First-principles data

[DFT (PBEsol)] Ba4MgIn (space group #123), (110) surface, film thickness 12.0 Å: surface energy per unit area = 0.43 J m-2